Calculated properties

## Fe2Co3Pt2Ni in C2, Ag substituting for Ni, 1 in 4
PBEsol results
lattice constant a: 5.177 Å
lattice constant b: 5.178 Å
lattice constant c: 7.690 Å
mean distance from the doped site to its 12 nearest neighbours: 2.645 Å
change in volume per atom: 1.690 %

## ordered Ga0.25Al0.75As in I-42m, #121
r2SCAN results
lattice constant a: 5.674 Å
lattice constant c: 11.35 Å

## Ba2TiO4 in P21/c, Bi substituting for Ba (8-fold site), 1 in 8
HSE06 results
lattice constant a: 6.258 Å
lattice constant b: 7.697 Å
lattice constant c: 12.26 Å
mean distance from the doped site to its 8 nearest neighbours: 2.891 Å
change in volume per atom: 0.944 %

## La2Ni2Ga in P4/mbm
r2SCAN results
lattice constant a: 7.362 Å
lattice constant c: 3.899 Å

## NbV4Pt5 in P4/mmm, #123, Au at the Pt position (site 3 of 3), 10% Au-doped
r2SCAN results
lattice constant a: 2.709 Å
lattice constant c: 19.80 Å
mean distance from the doped site to its 12 nearest neighbours: 2.754 Å
change in volume per atom: 0.724 %

## RbNbCl6 in R-3, #148
HSE06 results
lattice constant a: 9.863 Å
lattice constant c: 8.702 Å
density: 2.657 g/cm³
mean distance to the nearest neighbour: 2.501 Å
shortest distance between two atoms: 2.352 Å

## FeRh4PtGa2 in P4/mmm
PBEsol results
lattice constant a: 3.935 Å
lattice constant c: 7.006 Å
density: 12.27 g/cm³
mean distance to the nearest neighbour: 2.605 Å
mean distance from Pt to its 12 nearest neighbours: 2.725 Å

## MgTe2 in Pnnm, Se substituting for Te, 1 in 32
r2SCAN results
lattice constant a: 5.789 Å
lattice constant b: 7.091 Å
lattice constant c: 4.428 Å
mean distance from the doped site to its 4 nearest neighbours: 2.753 Å
change in volume per atom: -0.823 %

## SrCr4Se8 in R-3m, #166, Ta at the Cr position (site 1 of 2), on 1 of 8 sublattice sites
PBEsol results
lattice constant a: 7.094 Å
lattice constant c: 22.08 Å
mean distance from the doped site to its 6 nearest neighbours: 2.557 Å
change in volume per atom: 1.857 %

## CoPdNi2 in P4/mmm, #123, Zn at the Co position, on 1 of 8 sublattice sites
r2SCAN results
lattice constant a: 2.592 Å
lattice constant c: 7.047 Å
mean distance from the doped site to its 12 nearest neighbours: 2.523 Å
change in volume per atom: 0.631 %

## Mg2SiO4 in P-3m1, #164, Co at the Si position, on 1 of 6 sublattice sites
r2SCAN results
lattice constant a: 5.947 Å
lattice constant c: 4.806 Å
mean distance from the doped site to its 4 nearest neighbours: 1.798 Å
change in volume per atom: 0.858 %

## TiAuAl in I4mm, #107, Si at the Al position, on 1 of 9 sublattice sites
r2SCAN results
lattice constant a: 2.929 Å
lattice constant c: 11.24 Å
mean distance from the doped site to its 12 nearest neighbours: 2.808 Å
change in volume per atom: -0.572 %